α-cristobalite SiO2(101) with 2.4 OSiMe3 and 2.4 OH per nm², reaction O-H* + InMe3 → O-InMe2* + CH4 (first ligand exchange), A_cell = 1.63 nm²; transition-state theory on HSE06-D3(BJ)//r2SCAN+rVV10 (remark: r2SCAN+rVV10 missed its lab check on barriers); log10 reaction rate (s⁻¹ per free site, from the gas, 1 Torr, 100 °C): -1.6; log10 reaction rate (s⁻¹ per free site, from the gas, 1 Torr, 200 °C): -1.4; log10 reaction rate (s⁻¹ per free site, from the gas, 1 Torr, 300 °C): -1.3; log10 reaction rate (s⁻¹ per free site, from the gas, 1 Torr, 400 °C): -1.2; log_10 k(100 °C) for barrier crossing by the adsorbed reactant (k in s⁻¹): 3.6; log_10 k(200 °C) for barrier crossing by the adsorbed reactant (k in s⁻¹): 5.4
Ge(111) with a single hydrogen atom chemisorbed on each first-layer germanium atom, etch step (*Ge)3Ge(OH) + H2O(g) → (*Ge)2Ge(OH)2 + *GeH (H2O breaking the Ge-Ge back bond), A_cell = 1.25 nm²; transition-state theory on r2SCAN+rVV10 (remark: this method missed its lab check on barriers); log10 reaction rate (s⁻¹ per free site, from gas, 1 Torr, 25 °C): -24.8; log10 reaction rate (s⁻¹ per free site, from gas, 1 Torr, 250 °C): -13.3; log10 reaction rate (s⁻¹ per free site, from gas, 1 Torr, 600 °C): -7.0; log10 of the forward rate constant (s⁻¹) at 25 °C, starting from the adsorbed reactant: -20.4; log10 of the forward rate constant (s⁻¹) at 250 °C, starting from the adsorbed reactant: -6.5; log10 of the forward rate constant (s⁻¹) at 600 °C, starting from the adsorbed reactant: 0.9
H-terminated Si(100)-(2×1) with one H per dimer atom, reaction Si-H* + GaMe3 → Si-Me* + GaHMe2 (ligand's swap with surface hydrogen), A_cell = 1.18 nm²; transition-state theory on r2SCAN+rVV10 (remark: not checked against measurements); log10 reaction rate (s⁻¹ per free site, from the gas, 1 Torr, 100 °C): -9.7; log10 reaction rate (s⁻¹ per free site, from the gas, 1 Torr, 200 °C): -7.6; log10 reaction rate (s⁻¹ per free site, from the gas, 1 Torr, 300 °C): -6.3; log10 reaction rate (s⁻¹ per free site, from the gas, 1 Torr, 400 °C): -5.3; log_10 k(100 °C) for barrier crossing by the adsorbed reactant (k in s⁻¹): -3.8; log_10 k(200 °C) for barrier crossing by the adsorbed reactant (k in s⁻¹): -0.6